{"formula": "tetragonal HfTiAg", "sg": "P4/nmm", "xc": "vdW-DF3-opt2", "enthalpy of formation [eV per atom]": -0.10}
{"formula": "hexagonal RbKNaSb", "sg": "P6₃mc", "xc": "LDA", "enthalpy of formation [eV per atom]": -0.53}
{"formula": "tetragonal MgScV₂N", "sg": "P4/mmm", "xc": "r²SCAN", "enthalpy of formation [eV per atom]": -0.53}
{"formula": "monoclinic LaGaOSeS", "sg": "P2₁/m", "xc": "MACE-MPA-0 (machine-learned potential)", "enthalpy of formation [eV per atom]": -1.90}
{"formula": "D022 NbAl3", "sg": "I4/mmm", "xc": "PET-OMAD-S (machine-learned potential)", "enthalpy of formation [eV per atom]": -0.42}
{"formula": "tetragonal YLuPAsO₈", "sg": "I4̄m2", "xc": "r²SCAN", "enthalpy of formation [eV per atom]": -2.94}
{"formula": "trigonal ordered PbGe₀.₅Si₀.₅", "sg": "P3m1", "xc": "HSE", "remark": "doubtful: it includes the strain energy of another functional's geometry", "enthalpy of formation [eV per atom]": 0.37}
{"formula": "monoclinic Pd₂P₄SO₁₁", "sg": "P2", "xc": "MACE-MPA-0 (machine-learned potential)", "enthalpy of formation [eV per atom]": -1.70}
{"formula": "tetragonal ordered SrMg₀.₅Zn₀.₅", "sg": "P4mm", "xc": "r²SCAN", "enthalpy of formation [eV per atom]": -0.03}
{"formula": "triclinic ZnIn₃AsS₄", "sg": "P1", "xc": "r²SCAN", "enthalpy of formation [eV per atom]": -0.72}
{"formula": "cubic AgZnGe", "sg": "F4̄3m", "xc": "SevenNet-l3i5 (machine-learned potential)", "enthalpy of formation [eV per atom]": 0.16}
{"formula": "tetragonal LiYS₂", "sg": "I4₁/amd", "xc": "HSE", "enthalpy of formation [eV per atom]": -2.04}
{"formula": "TiTaNb2", "sg": "F-43m", "xc": "PET-OMAD-S (machine-learned potential)", "enthalpy of formation [eV per atom]": 0.03}
{"formula": "YZrN2", "sg": "P4/mmm", "xc": "MACE-MPA-0 (machine-learned potential)", "enthalpy of formation [eV per atom]": -1.72}
{"formula": "trigonal TaW₄Mo", "sg": "P3̄m1", "xc": "WC", "enthalpy of formation [eV per atom]": -0.08}
{"formula": "monoclinic AuSbS₂", "sg": "Pm", "xc": "BEEF-vdW", "enthalpy of formation [eV per atom]": -0.08}